Computed values

Formula  Space group  Method  Remark  Maximum zone-center phonon frequency (no LO-TO splitting) [cm⁻¹]
Ga2Al4N3As3  P3m1  PET-OMat-S (machine-learned potential)  without LO-TO splitting  688
Zr8Ru3Zn  P4/mmm  PBEsol  without LO-TO splitting  238
K2PbI4  Imma  PBEsol  without LO-TO splitting  174
ScHf2As  Cmcm  PBEsol  without LO-TO splitting  230
Cs3Rb3Bi2  P3m1  PET-OMAD-S (machine-learned potential)  without LO-TO splitting  81
Be4HgTe5  I-4m2  PET-OMat-S+D3(BJ) (machine-learned potential)  without LO-TO splitting  527
Y2TeS  P63/mmc  HSE03  without LO-TO splitting  315
Y3Ni4Sn4  Immm  PBEsol  without LO-TO splitting  219